First-principles data

Formula  Symmetry  System  Theory  Remark  Result
trigonal magnesium zinc sulfide MgZn2S3  P3m1, trigonal  neutral zinc-site vacancy (V_Zn) (site 2 of 2), 24-atom cell  GGA-PBEsol  doubtful: the moment doesn't fit the electron count, so bands are partly filled on this k-mesh  total magnetization of the cell 0.521 Bohr magnetons; largest local spin magnetic moment μ_spin 0.072 Bohr magnetons
B2 GaIr  -  neutral carbon in an interstitial position (C_i), 32-atom cell  GGA-PBEsol  -  max. displacement of host atoms 0.316 angstrom
trigonal HgZn2SeTe2  P3m1, trigonal  substitutional gallium on the zinc site (Ga_Zn) (next to 3 Se and 1 Te), 1 in 8  DFT-LDA  doubtful: the moment doesn't fit the electron count, so bands are partly filled on this k-mesh  total magnetization of the cell 0.552 Bohr magnetons; largest local spin magnetic moment μ_spin 0.099 Bohr magnetons
monoclinic tin platinum selenide SnPt2Se6  C2/m, monoclinic  -  PBE+D3(BJ)  -  calculated band gap 0.0 eV